Relaxed structures from a DFT study of Rh(CH2CHCHCH2)Cp adsorbed on Rh(111) precovered with 10.2 O per nm²

They can include metastable forms and reference structures, such as a clean host or a free molecule. Learned potentials proposed many of the starting structures, and made any amorphous part.

A slab (C9H11O16Rh101), relaxed in rev-vdW-DF2 with the first 50 atoms held:
137
Lattice="13.4753 0 0 -6.7377 11.67 0 0 0 27.5" pbc="T T F"
Rh 0 1.556 6
Rh 2.695 1.556 6
Rh 5.39 1.556 6
Rh 8.085 1.556 6
Rh 10.78 1.556 6
Rh -1.347 3.89 6
Rh 1.348 3.89 6
Rh 4.043 3.89 6
Rh 6.738 3.89 6
Rh 9.433 3.89 6
Rh -2.695 6.224 6
Rh 0 6.224 6
Rh 2.695 6.224 6
Rh 5.39 6.224 6
Rh 8.085 6.224 6
Rh -4.043 8.558 6
Rh -1.347 8.558 6
Rh 1.348 8.558 6
Rh 4.043 8.558 6
Rh 6.738 8.558 6
Rh -5.39 10.892 6
Rh -2.695 10.892 6
Rh 0 10.892 6
Rh 2.695 10.892 6
Rh 5.39 10.892 6
Rh 1.348 0.778 8.2
Rh 4.043 0.778 8.2
Rh 6.738 0.778 8.2
Rh 9.433 0.778 8.2
Rh 12.128 0.778 8.2
Rh 0 3.112 8.2
Rh 2.695 3.112 8.2
Rh 5.39 3.112 8.2
Rh 8.085 3.112 8.2
Rh 10.78 3.112 8.2
Rh -1.347 5.446 8.2
Rh 1.348 5.446 8.2
Rh 4.043 5.446 8.2
Rh 6.738 5.446 8.2
Rh 9.433 5.446 8.2
Rh -2.695 7.78 8.2
Rh 0 7.78 8.2
Rh 2.695 7.78 8.2
Rh 5.39 7.78 8.2
Rh 8.085 7.78 8.2
Rh -4.043 10.114 8.2
Rh -1.347 10.114 8.2
Rh 1.348 10.114 8.2
Rh 4.043 10.114 8.2
Rh 6.738 10.114 8.2
Rh 8.089 0.013 10.336
Rh 2.683 4.667 10.347
Rh 5.372 4.665 10.35
Rh 4.051 6.991 10.34
Rh 13.468 0.009 10.351
Rh 1.344 2.333 10.395
Rh 4.036 2.324 10.387
Rh 6.733 2.342 10.385
Rh 9.431 2.337 10.358
Rh 12.123 2.336 10.393
Rh -2.691 4.659 10.361
Rh 0.01 4.685 10.364
Rh 8.092 4.671 10.365
Rh -4.041 7.013 10.408
Rh -1.358 7.017 10.376
Rh 1.359 7 10.412
Rh 6.746 7.006 10.39
Rh -5.379 9.343 10.37
Rh -2.696 9.338 10.381
Rh -0.011 9.346 10.383
Rh 2.696 9.319 10.361
Rh 5.392 9.334 10.388
Rh -4.045 11.658 10.366
Rh -1.349 11.659 10.38
Rh 4.045 11.666 10.384
Rh 4.013 3.877 12.549
Rh 6.651 3.904 12.544
Rh 4.035 8.522 12.535
Rh 2.714 10.856 12.534
Rh 10.687 1.548 12.621
Rh 2.694 1.552 12.593
Rh 5.411 1.626 12.634
Rh 8.085 1.635 12.64
Rh 9.445 3.83 12.636
Rh -1.329 3.89 12.605
Rh 1.385 3.934 12.638
Rh -2.707 6.226 12.595
Rh 0.04 6.292 12.624
Rh 1.373 8.582 12.641
Rh 6.726 8.56 12.598
Rh -5.419 10.864 12.649
Rh 2.703 6.222 12.73
Rh 5.357 6.241 12.659
Rh -3.974 8.598 12.681
Rh -1.381 8.623 12.694
Rh 5.295 10.849 12.654
Rh -2.677 10.852 12.657
Rh 0.05 10.935 12.664
Rh -0.051 1.542 12.793
Rh 8.057 6.161 12.759
O 4.062 0.819 13.836
O -1.321 5.47 13.807
O 8.098 7.835 13.845
O 11.955 0.732 13.889
O 1.405 0.762 13.861
O 6.758 0.863 13.881
O 0.016 3.192 13.868
O 2.777 4.588 13.915
O 6.622 5.324 13.901
O 9.489 5.377 13.872
O 4.046 7.14 13.918
O 0.011 7.829 13.881
O 6.653 10.067 13.865
O 1.474 10.156 13.88
O 9.423 2.319 13.956
O -2.698 9.336 14.15
H -1.586 11.3 15.261
H -3.747 11.362 15.269
H -1.684 6.66 15.355
H 9.099 6.926 15.641
C -2.201 7.06 16.222
H -0.17 10.616 16.227
H -5.188 10.735 16.236
C -4.114 10.929 16.196
C -1.233 10.859 16.191
C -3.624 7.194 16.377
Rh -2.72 9.232 16.492
C -1.579 7.533 17.411
C -1.947 11.036 17.388
C -3.387 11.069 17.391
H -0.507 7.575 17.588
C -3.871 7.731 17.675
H 8.625 7.954 18.094
C -2.61 7.938 18.32
H -3.89 11.005 18.36
H -1.443 10.951 18.354
H -2.46 8.348 19.316

A slab (C9H11O16Rh101), relaxed in rev-vdW-DF2 with the first 50 atoms held:
137
Lattice="13.4753 0 0 -6.7377 11.67 0 0 0 27.5" pbc="T T F"
Rh 0 1.556 6
Rh 2.695 1.556 6
Rh 5.39 1.556 6
Rh 8.085 1.556 6
Rh 10.78 1.556 6
Rh -1.347 3.89 6
Rh 1.348 3.89 6
Rh 4.043 3.89 6
Rh 6.738 3.89 6
Rh 9.433 3.89 6
Rh -2.695 6.224 6
Rh 0 6.224 6
Rh 2.695 6.224 6
Rh 5.39 6.224 6
Rh 8.085 6.224 6
Rh -4.043 8.558 6
Rh -1.347 8.558 6
Rh 1.348 8.558 6
Rh 4.043 8.558 6
Rh 6.738 8.558 6
Rh -5.39 10.892 6
Rh -2.695 10.892 6
Rh 0 10.892 6
Rh 2.695 10.892 6
Rh 5.39 10.892 6
Rh 1.348 0.778 8.2
Rh 4.043 0.778 8.2
Rh 6.738 0.778 8.2
Rh 9.433 0.778 8.2
Rh 12.128 0.778 8.2
Rh 0 3.112 8.2
Rh 2.695 3.112 8.2
Rh 5.39 3.112 8.2
Rh 8.085 3.112 8.2
Rh 10.78 3.112 8.2
Rh -1.347 5.446 8.2
Rh 1.348 5.446 8.2
Rh 4.043 5.446 8.2
Rh 6.738 5.446 8.2
Rh 9.433 5.446 8.2
Rh -2.695 7.78 8.2
Rh 0 7.78 8.2
Rh 2.695 7.78 8.2
Rh 5.39 7.78 8.2
Rh 8.085 7.78 8.2
Rh -4.043 10.114 8.2
Rh -1.347 10.114 8.2
Rh 1.348 10.114 8.2
Rh 4.043 10.114 8.2
Rh 6.738 10.114 8.2
Rh 4.054 7 10.348
Rh 4.049 11.664 10.335
Rh 0.006 0.003 10.371
Rh 8.085 0.001 10.383
Rh -1.332 2.345 10.382
Rh 1.354 2.338 10.37
Rh 4.045 2.344 10.366
Rh 6.735 2.342 10.362
Rh 9.444 2.329 10.361
Rh -0.006 4.653 10.39
Rh 2.699 4.67 10.379
Rh 5.404 4.678 10.375
Rh 8.084 4.684 10.38
Rh 10.77 4.674 10.379
Rh -1.348 6.994 10.351
Rh 1.357 6.992 10.367
Rh 6.729 7.011 10.388
Rh 9.419 6.998 10.377
Rh -2.691 9.332 10.389
Rh 0.002 9.336 10.388
Rh 2.696 9.336 10.396
Rh 5.388 9.338 10.397
Rh 8.084 9.326 10.371
Rh -4.044 11.662 10.368
Rh -1.346 11.668 10.386
Rh 2.655 1.58 12.508
Rh 10.814 1.57 12.523
Rh 0.003 6.152 12.517
Rh 0.037 1.596 12.648
Rh 8.162 1.57 12.577
Rh 1.345 3.881 12.642
Rh 4.007 3.89 12.579
Rh 9.524 3.873 12.578
Rh -2.688 6.123 12.592
Rh 2.67 6.169 12.608
Rh 8.128 6.201 12.622
Rh 4.023 8.58 12.63
Rh -5.447 10.946 12.585
Rh 2.793 10.945 12.626
Rh 5.351 10.978 12.614
Rh 5.384 1.566 12.73
Rh -1.342 3.891 12.68
Rh -4.044 8.546 12.715
Rh -1.324 8.477 12.736
Rh 1.353 8.522 12.717
Rh -2.711 10.903 12.728
Rh 0.054 10.891 12.726
Rh 6.79 3.881 12.763
Rh 6.711 8.614 12.791
Rh 5.368 6.224 12.857
O 6.85 0.82 13.846
O 2.707 7.719 13.844
O 10.791 0.151 13.927
O 3.894 0.865 13.851
O 5.313 3.14 13.866
O 8.283 3.077 13.869
O 3.893 5.344 13.901
O 6.851 5.451 13.916
O -2.694 7.616 13.857
O 0.019 7.558 13.88
O 8.106 7.725 13.879
O 5.31 7.882 13.928
O -1.33 10.095 13.875
O 1.487 10.148 13.86
O -4.131 10.183 13.853
O 6.676 10.3 13.89
C 0.966 1.783 14.712
C -0.436 2.044 14.715
C 1.676 3.072 14.711
C -0.65 3.513 14.676
C 0.706 4.118 14.711
Rh 10.756 4.647 14.889
H 1.424 0.855 15.055
H 12.282 1.348 15.077
H 2.706 3.18 15.05
H 0.889 5.132 15.072
H -1.277 3.859 15.595
H 8.033 4.774 15.744
H 9.247 6.931 15.707
C 9.735 6.06 16.149
H 9.298 2.674 16.243
C 9.037 4.818 16.172
H -1.765 6.946 16.168
C 9.755 3.632 16.499
C -2.348 6.067 16.455
H 10.449 3.614 17.344
H -1.962 5.504 17.31

A slab (C9H11O16Rh101), relaxed in rev-vdW-DF2 with the first 50 atoms held:
137
Lattice="13.4753 0 0 -6.7377 11.67 0 0 0 27.5" pbc="T T F"
Rh 0 1.556 6
Rh 2.695 1.556 6
Rh 5.39 1.556 6
Rh 8.085 1.556 6
Rh 10.78 1.556 6
Rh -1.347 3.89 6
Rh 1.348 3.89 6
Rh 4.043 3.89 6
Rh 6.738 3.89 6
Rh 9.433 3.89 6
Rh -2.695 6.224 6
Rh 0 6.224 6
Rh 2.695 6.224 6
Rh 5.39 6.224 6
Rh 8.085 6.224 6
Rh -4.043 8.558 6
Rh -1.347 8.558 6
Rh 1.348 8.558 6
Rh 4.043 8.558 6
Rh 6.738 8.558 6
Rh -5.39 10.892 6
Rh -2.695 10.892 6
Rh 0 10.892 6
Rh 2.695 10.892 6
Rh 5.39 10.892 6
Rh 1.348 0.778 8.2
Rh 4.043 0.778 8.2
Rh 6.738 0.778 8.2
Rh 9.433 0.778 8.2
Rh 12.128 0.778 8.2
Rh 0 3.112 8.2
Rh 2.695 3.112 8.2
Rh 5.39 3.112 8.2
Rh 8.085 3.112 8.2
Rh 10.78 3.112 8.2
Rh -1.347 5.446 8.2
Rh 1.348 5.446 8.2
Rh 4.043 5.446 8.2
Rh 6.738 5.446 8.2
Rh 9.433 5.446 8.2
Rh -2.695 7.78 8.2
Rh 0 7.78 8.2
Rh 2.695 7.78 8.2
Rh 5.39 7.78 8.2
Rh 8.085 7.78 8.2
Rh -4.043 10.114 8.2
Rh -1.347 10.114 8.2
Rh 1.348 10.114 8.2
Rh 4.043 10.114 8.2
Rh 6.738 10.114 8.2
Rh 9.43 2.332 10.346
Rh 5.393 4.686 10.344
Rh 4.053 7.003 10.346
Rh 0.003 0.007 10.373
Rh 10.783 0.01 10.361
Rh -1.343 2.339 10.395
Rh 1.352 2.339 10.376
Rh 4.046 2.345 10.363
Rh 6.734 2.346 10.362
Rh -2.69 4.672 10.368
Rh -0.003 4.655 10.385
Rh 2.696 4.672 10.38
Rh 8.087 4.673 10.385
Rh -1.347 6.999 10.353
Rh 1.357 6.995 10.373
Rh 6.731 7.013 10.387
Rh 9.426 6.996 10.388
Rh -2.692 9.333 10.391
Rh -0.001 9.334 10.393
Rh 2.698 9.332 10.391
Rh 5.386 9.342 10.394
Rh 8.084 9.325 10.369
Rh -4.046 11.662 10.367
Rh -1.349 11.667 10.387
Rh 1.35 11.662 10.356
Rh 2.667 1.58 12.502
Rh 8.12 1.591 12.505
Rh 9.437 3.853 12.525
Rh -0.007 6.157 12.521
Rh 1.348 3.882 12.649
Rh 4.018 3.895 12.588
Rh 6.788 3.898 12.62
Rh -2.696 6.105 12.615
Rh 2.678 6.163 12.616
Rh 8.119 6.171 12.614
Rh 4.038 8.56 12.628
Rh -5.44 10.941 12.579
Rh 2.779 10.908 12.609
Rh 5.362 10.997 12.598
Rh 0.044 1.596 12.656
Rh 5.398 1.571 12.719
Rh 10.768 1.616 12.678
Rh -1.311 3.913 12.674
Rh -4.046 8.544 12.711
Rh -1.322 8.496 12.746
Rh 1.353 8.527 12.721
Rh -2.705 10.915 12.735
Rh 0.071 10.91 12.749
Rh 6.708 8.603 12.784
Rh 5.394 6.203 12.928
O 6.9 0.887 13.85
O 5.399 3.165 13.83
O -2.695 7.611 13.84
O 2.71 7.717 13.842
O 10.791 0.044 13.915
O 3.908 0.883 13.855
O 3.891 5.334 13.924
O 6.905 5.35 13.931
O 0.019 7.56 13.881
O 8.101 7.705 13.865
O 5.319 7.888 13.946
O -1.33 10.113 13.886
O 1.488 10.15 13.877
O -4.129 10.18 13.851
O 6.678 10.299 13.878
O 9.848 2.746 14.122
C 0.959 1.792 14.71
C -0.443 2.056 14.718
C 1.672 3.08 14.714
C -0.652 3.525 14.692
C 0.702 4.128 14.722
Rh 10.536 4.448 15.001
H 1.415 0.863 15.052
H 12.28 1.361 15.092
H 2.703 3.185 15.051
H 0.889 5.141 15.08
H -1.287 3.889 15.576
H 9.251 6.928 15.56
H -1.761 6.911 15.929
H 7.926 4.863 15.987
C 9.724 6.106 16.101
C 8.956 4.915 16.346
C -2.36 6.093 16.335
H 9.154 2.805 16.78
C 9.645 3.779 16.844
H -1.938 5.586 17.206
H 10.409 3.87 17.62

A slab (C9H11O16Rh101), relaxed in rev-vdW-DF2 with the first 50 atoms held:
137
Lattice="13.4753 0 0 -6.7377 11.67 0 0 0 27.5" pbc="T T F"
Rh 0 1.556 6
Rh 2.695 1.556 6
Rh 5.39 1.556 6
Rh 8.085 1.556 6
Rh 10.78 1.556 6
Rh -1.347 3.89 6
Rh 1.348 3.89 6
Rh 4.043 3.89 6
Rh 6.738 3.89 6
Rh 9.433 3.89 6
Rh -2.695 6.224 6
Rh 0 6.224 6
Rh 2.695 6.224 6
Rh 5.39 6.224 6
Rh 8.085 6.224 6
Rh -4.043 8.558 6
Rh -1.347 8.558 6
Rh 1.348 8.558 6
Rh 4.043 8.558 6
Rh 6.738 8.558 6
Rh -5.39 10.892 6
Rh -2.695 10.892 6
Rh 0 10.892 6
Rh 2.695 10.892 6
Rh 5.39 10.892 6
Rh 1.348 0.778 8.2
Rh 4.043 0.778 8.2
Rh 6.738 0.778 8.2
Rh 9.433 0.778 8.2
Rh 12.128 0.778 8.2
Rh 0 3.112 8.2
Rh 2.695 3.112 8.2
Rh 5.39 3.112 8.2
Rh 8.085 3.112 8.2
Rh 10.78 3.112 8.2
Rh -1.347 5.446 8.2
Rh 1.348 5.446 8.2
Rh 4.043 5.446 8.2
Rh 6.738 5.446 8.2
Rh 9.433 5.446 8.2
Rh -2.695 7.78 8.2
Rh 0 7.78 8.2
Rh 2.695 7.78 8.2
Rh 5.39 7.78 8.2
Rh 8.085 7.78 8.2
Rh -4.043 10.114 8.2
Rh -1.347 10.114 8.2
Rh 1.348 10.114 8.2
Rh 4.043 10.114 8.2
Rh 6.738 10.114 8.2
Rh 9.436 2.33 10.35
Rh -1.356 7.001 10.35
Rh 8.072 9.327 10.346
Rh 5.393 -0.001 10.379
Rh 8.088 0 10.398
Rh -1.341 2.341 10.376
Rh 1.342 2.337 10.374
Rh 4.045 2.345 10.361
Rh 6.741 2.334 10.394
Rh -0.006 4.653 10.384
Rh 2.69 4.668 10.384
Rh 5.399 4.675 10.372
Rh 8.082 4.677 10.381
Rh 10.764 4.66 10.361
Rh 1.357 6.994 10.371
Rh 4.049 7.006 10.381
Rh 6.722 7.005 10.383
Rh 9.412 7.004 10.359
Rh -2.692 9.331 10.385
Rh 0.013 9.342 10.369
Rh 2.692 9.335 10.412
Rh 5.384 9.322 10.383
Rh -4.051 11.664 10.356
Rh 4.053 11.663 10.372
Rh 6.734 11.666 10.377
Rh 2.644 1.583 12.498
Rh 10.853 1.607 12.513
Rh -2.691 6.209 12.489
Rh -0.041 6.158 12.513
Rh 0.015 1.568 12.638
Rh 3.988 3.885 12.573
Rh 9.547 3.937 12.612
Rh 2.645 6.157 12.612
Rh 8.151 6.216 12.606
Rh -3.986 8.512 12.612
Rh -1.39 8.452 12.613
Rh -5.402 10.927 12.577
Rh 5.439 10.945 12.605
Rh 5.357 1.569 12.716
Rh -1.348 3.894 12.664
Rh 1.322 3.879 12.668
Rh 6.778 3.898 12.734
Rh 1.297 8.495 12.744
Rh -2.725 10.897 12.688
Rh -0.002 10.87 12.732
Rh 2.738 10.927 12.737
Rh 8.165 1.597 12.763
Rh 5.375 6.204 12.815
Rh 4.041 8.552 12.807
Rh 6.793 8.584 12.856
O 3.876 0.848 13.842
O -1.399 9.998 13.837
O -4.085 10.091 13.822
O 6.739 0.797 13.88
O 9.645 0.896 13.878
O 5.305 3.147 13.853
O 8.262 3.216 13.886
O 3.894 5.339 13.888
O 6.857 5.461 13.889
O -0.108 7.571 13.876
O 2.631 7.648 13.89
O 8.26 7.701 13.899
O 1.362 10.098 13.888
O 4.135 10.213 13.885
O 6.77 10.301 13.903
O 5.397 7.777 13.965
C 0.856 1.722 14.705
C -0.545 1.999 14.691
C 1.585 3.001 14.726
C -0.738 3.475 14.681
C 0.63 4.058 14.737
Rh -2.558 5.015 14.781
H 1.298 0.786 15.05
H 12.164 1.313 15.055
H 2.615 3.09 15.071
H 0.825 5.064 15.11
H -3.224 7.712 15.475
H -1.423 3.771 15.559
H 8.394 6.07 15.618
C 9.363 5.809 16.044
C -3.04 6.751 15.961
H -0.894 6.979 15.981
H 8.903 3.707 16.244
C -1.723 6.337 16.289
C 9.65 4.478 16.446
H -1.535 5.698 17.156
H 10.331 4.273 17.276
